compound	symmetry	system	method	remark	ionization potential (IP) [eV]
Zn₂SeTe (11-20) surface	R3m	4.1-Å-thick slab	HSE06@PBE	-	6.14
HfZrS₄	P2/m	atomically thin sheet, 1 ML	HSEsol	-	6.96
Pt₂SSe₃	Pm	atomically thin sheet, 2 layers thick	LDA	doubtful	5.18
Sb₂SeTe₂	-	atomically thin sheet	PBE+D3(BJ)	-	4.80
PtSeTe	P3m1	(11-20) surface, 3.9 Å film	PBE	-	4.33
InAlP₂ (11-20) surface	P3m1	14.0-Å-thick slab	HSE06@PBE	-	5.73
MgZnO2	R3m	(11-20) surface, 8.0 Å film	LDA	-	5.73
MgCdAsCl (11-20) surface	P3m1	8.8-Å-thick slab	r2SCAN+D3(BJ)	doubtful: the cells may differ in a second way, such as a distortion that only some of them made, so their differences needn't come from the stated change	5.58